{"formula": "GdNiIn4Ge2", "sg": "R-3m, no. 166", "xc": "r²SCAN", "density of states N(E) averaged over approximately E_F ± 0.2 eV [states/eV per atom]": 0.188, "spin polarization near E_F [%]": 6.16, "max. atomic spin moment m_s [μ_B]": 6.793}
{"formula": "CeAs5", "sg": "P2_1/m, no. 11", "xc": "PET-OMat-S (machine-learned potential)", "atomic volume [Å3/atom]": 23.2}